Calculated properties

According to PBE, Ag$_{6}$STeCl$_{2}$ [C2] has a cell volume per atom of 25 Å3/atom.
According to PBEsol+SOC, a two-dimensional structure of SnO (biaxial in-plane strain ε = -1%) has a calculated band gap of 3.0 eV.
At the PBE+D3(BJ) level, YLuCl$_{6}$ [C2] (+1% [100] uniaxial strain, lateral dimensions fixed) (remark: without LO-TO splitting) shows a highest Γ-point phonon frequency of 261 cm⁻¹.
At the rVV10 level, LuSnPBr [R3m] (+1.5% [0001] uniaxial strain, lateral dimensions fixed) shows a DOS within ~0.2 eV of E$_{F}$ of 0.608 states/eV per atom, an average Fermi velocity of 2.326 10⁵ m/s, an energy difference ΔE with respect to the unstrained lattice of 0.705 meV atom⁻¹ and an applied uniaxial stress (σ > 0 for tension) of 0.489 GPa.